Computed values

compound  space group  system  theory  remark  average volume per atom [Å^3/atom]
Pb₃SnS₄  #123  ordered, space group Pm3̄m  MACE-MPA-0 (machine-learned potential)  -  26.7
C₂HgN₂Se₂  #14  -  PET-MAD-S 1.6+D3(BJ) (machine-learned potential)  -  21.3
La₅SbBi₄  #87  -  PBEsol  -  34.8
Mg₂CoCuO₆  #146  -  PBEsol  doubtful  9.4
YbBiO₄  #141  -  r2SCAN  -  14.9
CdH2F4  Fddd  -  HSE06  -  10.5
ordered Cu₂Cd₀.₅Hg₀.₅Br₄  #38  -  PET-OMat-S (machine-learned potential)  -  28.6
Ta3Os  Pm-3n  +0.75% uniaxial strain along [110]  MACE-MPA-0 (machine-learned potential)  -  16.9
RhNiCu₃Al₅  #99  -1% equibiaxial strain in (100)  SevenNet-0 (machine-learned potential)  -  13.2
Hf₆CN₅  #12  -  PBEsol  -  11.5
Mn₂HfWO₈  #65  -  PBEsol  -  11.3
ordered ZnS₀.₅Se₀.₅  #8  +1% strain applied along the [100] axis  Stillinger-Weber (force field)  -  21.5